We ran r²SCANh on Mg₃Se₁₆SiZn₁₂ (I4̄m2) and found that its calculated band gap is 0.94 eV.
We ran r²SCAN on Mg₃₁Ru₃₂SnP₃₂ (magnesium ruthenium tin phosphide) (Cm) and found that its calculated band gap is 0.00 eV.